## Zr₂InC MAX phase (11-20), t_film = 8.3 Å
LDA results
remark: doubtful: it includes the strain energy of another functional's geometry
surface energy γ: 2.29 J/m^2

## MoSTe [P3m1], Bi at the S position (site 2 of 4), Bi doping level: 8.33%
rev-vdW-DF2 results
average DOS within approximately ±0.4 eV of the Fermi level: 0.243 states/eV per atom

## Ba4ZrPb3O12 [Im-3m]
SevenNet-0 (machine-learned potential) results
ΔHf: -2.12 eV per atom

## PtCu₂Al₂, (001) thin film, thickness ≈ 13 Å, indexed as {110} in the underlying tetragonal cell, Co substituted for the outermost Cu
r²SCAN results
total magnetic moment per atom: 0.21 μB/atom